| formula | space group | system | functional | result |
|---|---|---|---|---|
| Zn2MnBa2As2O2 | I4/mmm | spins alternating (110) planes | hybrid DFT (HSE06) | maximum site-projected spin moment 4.442 μB |
| Fe2CuSi | Fm-3m | - | DFT-PBEsol | maximum site-projected spin moment 1.182 μB |
| RhCaF6 | R-3 | - | DFT (r2SCAN) | maximum site-projected spin moment 0.743 μB |
| GaFeRbF6 | P312 | +2.4% shear strain between [0001] and [1-100] | PBEsol+SOC | maximum site-projected spin moment 3.648 μB; largest orbital moment magnitude on any atom 0.023 μB |
| CrRbSe2O8 | P-3 | - | LDA+U | maximum site-projected spin moment 2.806 μB |
| NbFeBiSrO6 | R3 | - | PBEsol+SOC | maximum site-projected spin moment 3.557 μB; largest orbital moment magnitude on any atom 0.040 μB |
| AgGdSe2 | I41md | at 6 GPa | HSE12 | maximum site-projected spin moment 6.872 μB |
| RbFeF6 | R-3m | spins up-up-down | DFT-PBEsol | maximum site-projected spin moment 2.298 μB; energy relative to the FM-initialized state -2.398 meV per Fe atom |
| AlCo | P213 | on the lattice of PtAl | hybrid DFT (HSE06) | maximum site-projected spin moment 1.735 μB |
| NiCuDyGe2 | I-4m2 | - | PBEsol+SOC | maximum site-projected spin moment 4.559 μB; largest orbital moment magnitude on any atom 3.017 μB |
| CuZnBa4F12 | C2/m | - | HSE12s | maximum site-projected spin moment 0.873 μB |
| Ag2MnSiS4 | I-42m | spins parallel | DFT (LDA) | maximum site-projected spin moment 4.291 μB |